Computed values

Within TASK, an interstitial H atom near the interface of a GeO2 layer on Ge(001) (interface 1, 4.2 Å deep in Ge, 2 bonded Ge neighbours when charged +1, 1 when charged -1) (remark: one site in one model; shallow levels aren't counted; its rebonding leaves an atom further out short of a bond) is found to have a stable charge state q for EF = EV (Ge) of 1 e and a thermodynamically stable charge state for EF at the Ge CBM of -1 e.